First-principles data

[HSE06 with r²SCAN's spin-orbit shift] 1L-WSTe/1L-WS2: calculated band gap of WS2 = 2.04 eV, calculated band gap of WSTe = 1.65 eV
[HSE06 with r²SCAN's spin-orbit shift] 1L-In2Se3-tet/1L-MgAl2Se4: calculated band gap of MgAl2Se4 = 2.10 eV, calculated band gap of In2Se3-tet = 1.50 eV
[r²SCAN+rVV10] Si(111) [Fd-3m] on InSe(0001) [P-6m2]: shortest interfacial contact distance = 2.33 Å
[r²SCAN+rVV10 with HSE06 band edges] MoO3(100) [Pnma]/ZnSiAs2(110) [I-42d] junction: VBO (MoO3 relative to ZnSiAs2) = -3.07 eV, CBO (MoO3 relative to ZnSiAs2) = -1.56 eV
[r²SCAN+rVV10] SrMg5Sb4 (space group P-3m1): interfacial adhesion work W_adh with Mg(0001) at the r²SCAN+rVV10 level = 0.57 J/m², interfacial energy γ with the magnesium (0001) surface calculated using r2SCAN+rVV10 = 0.67 J/m², wetting ratio Wad/2γ with Mg(0001) (r²SCAN+rVV10) = 0.403
[a dielectric-dependent hybrid with spin–orbit coupling] Ba0.5Ca0.5Zr0.75Ge0.25O3/SrSnO3 heterostructure (substrate: AgNbO3(001)) (remark: this method failed a lab check: barrier for electrons): CBO (SrSnO3 relative to Ba0.5Ca0.5Zr0.75Ge0.25O3) = -1.53 eV
[r²SCAN+rVV10] ZrB2(10-11) [P6/mmm] on BaCl2(001) [Pnma]: shortest interfacial contact distance = 2.04 Å, interface dipole (ID) = 1.74 eV
[r²SCAN+rVV10] Bi4Ge3O12(110) [I-43d] on CuI(110) [F-43m]: work of separation = 0.328 J/m², shortest interfacial contact distance = 1.91 Å, interface dipole (ID) = -0.516 eV
[r²SCAN+rVV10] WC(11-20) [P-6m2] on ScTaO4(010) [P2/c]: shortest interfacial contact distance = 2.04 Å, interface dipole (ID) = 1.22 eV
[r²SCAN+rVV10] (1 0 0)-oriented rocksalt scandium bismuthide surface: WF = 4.2 eV
[DFT-r2SCAN] Sc3ZnN2 (space group P6_3/mmc): magnetization M = 0.0 μ_B/atom
[r²SCAN+rVV10] Fm-3m Pt(111) on Pmn21 Cu3AsS4(010) (remark: this method failed a lab check: work of separation): work of separation = 1.69 J/m²
[r²SCAN+rVV10] I4/mmm Sr3Ti2O7(001) on P4mm BaTiO3(100): work of separation = 2.99 J/m², shortest interfacial contact distance = 1.92 Å, interface dipole (ID) = -2.81 eV
[r²SCAN with hybrid band edges] a-Al0.5Sc0.5O1.09N0.27/4H-SiC insulator-semiconductor interface (remark: a learned potential made the glass): valence band discontinuity (hole barrier) = 1.34 eV
[r²SCAN+rVV10] Nb2B3(010) [Cmcm] on CdSe(11-20) [P6_3mc] (remark: this method failed a lab check: work of separation): work of separation = 1.96 J/m²
[r²SCAN+rVV10] Pm-3m YMg(100) on I4mm BaSrTi2O6(110) [perovskite (100)] (remark: this method failed a lab check: work of separation): work of separation = 3.97 J/m²
[DFT-r2SCAN] Al2Ti5N3 (space group R-3m): r2SCAN work of adhesion to Ni(111) = 4.89 J/m²
[DFT-r2SCAN] Ca2LaAu3 (space group Cmmm): calculated band gap Eg = 0.0 eV
[r²SCAN+rVV10 with HSE06 band edges] HfO2(111) [Fm-3m]/C(110) [Fd-3m] junction, fit 2: VBO (HfO2 relative to C) = -1.40 eV, CBO (HfO2 relative to C) = -1.27 eV; vs experiment: C on HfO2: Schottky barrier for electrons 2.05 eV (graphene contact); the interface of C with HfO2: valence band offset 2.6 eV (C's edge is the higher, 120 C ALD film on H-terminated diamond)
[DFT-HSE06] RbYSe2O6 (space group Pnma): calculated band gap Eg = 5.7 eV
[r²SCAN+rVV10] R-3m Y2C(10-14) on Fm-3m CaO(100) (remark: this method failed a lab check: work of separation): work of separation = 0.814 J/m²
[r²SCAN+rVV10 with HSE06 band edges] Rb2S(110) [Fm-3m]/SiO2(01-11) [P3_221] junction, fit 2: VBO (Rb2S relative to SiO2) = 5.25 eV, CBO (Rb2S relative to SiO2) = 0.346 eV
[r²SCAN+rVV10 with HSE06 band edges] ZnO(10-10) [P6_3mc]/RbAlF4(001) [P4/mbm] junction, fit 2: VBO (ZnO relative to RbAlF4) = 1.17 eV, CBO (ZnO relative to RbAlF4) = -5.97 eV
[r²SCAN+rVV10] Au(111) [Fm-3m] on Cu3TaS4(110) [P-43m]: shortest interfacial contact distance = 2.52 Å, interface dipole (ID) = 0.708 eV